Q: What does PBE+U give for cubic Mn4Fe3BaO12 [Im-3]?
A: The volume per atom is 10.9 Å^3/atom.